{"formula": "cobalt disilicide (CoSi2)", "sg": "No. 225", "case": "point defect O_i, non-ground-state low-energy site, O with CN 2 (Si), host Co off-site, d = 1.08 Å from nearest ideal Co site", "xc": "r2SCAN", "shortest O-Si interatomic distance [angstrom]": 1.69}
{"formula": "nickel monosilicide (NiSi)", "sg": "No. 62", "case": "O at a vacancy trap on the Ni sublattice, O coordinated by 3 Si", "xc": "r2SCAN", "shortest O-Si interatomic distance [angstrom]": 1.74, "O–vacancy distance (vacancy on the nearest ideal Ni site) [angstrom]": 1.16}